Calculated properties

1. A15 V3Pd (Pm-3n), substitutional Fe on the Pd site (Fe_{Pd}), substituted fraction x = 1/8: PBEsol density of states within about 0.4 eV of the Fermi energy 1.262 states/eV per atom
2. tetragonal Ag1 Ti2 (I4/mmm), substitutional Ir on the Ti site (Ir_{Ti}), substituted fraction x = 1/18: LDA density of states within about 0.4 eV of the Fermi energy 0.882 states/eV per atom
3. rhombohedral In6 O12 Re1 (R-3): PBEsol density of states within about 0.4 eV of the Fermi energy 0.248 states/eV per atom, spin polarization ratio near the Fermi energy 46.64 %, largest local spin magnetic moment μ_spin 0.462 Bohr magnetons
4. monoclinic Ga8 Sr3 (C2/m): HISS density of states within about 0.4 eV of the Fermi energy 0.277 states/eV per atom